{"compound": "Mg₃Zn₂Cu", "space_group": "Cmmm, orthorhombic", "method": "HSE06", "E_form [eV atom⁻¹]": -0.08}
{"compound": "WCo₂Ni", "space_group": "I4/mmm, tetragonal", "method": "RPA@r²SCAN", "E_form [eV atom⁻¹]": 0.06}
{"compound": "MgSn2S2Se", "space_group": "I4/mmm", "method": "PET-OMAD-S (machine-learned potential)", "E_form [eV atom⁻¹]": -0.72}
{"compound": "Na₃ZnF₆", "space_group": "C2/m, monoclinic", "method": "PBEsol", "E_form [eV atom⁻¹]": -2.32}
{"compound": "PdV", "space_group": "Pm3̄m, cubic", "method": "vdW-DF2", "E_form [eV atom⁻¹]": 0.04}
{"compound": "Co₃Ga₂Al", "space_group": "P4/mmm, tetragonal", "method": "r2SCAN", "E_form [eV atom⁻¹]": -0.30}
{"compound": "Nb4CuGa", "space_group": "I422", "method": "PBEsol", "E_form [eV atom⁻¹]": -0.11}
{"compound": "SrGeSn₂O₆", "space_group": "Imm2, orthorhombic", "method": "SCAN", "remark": "doubtful: it includes the strain energy of another functional's geometry", "E_form [eV atom⁻¹]": -1.99}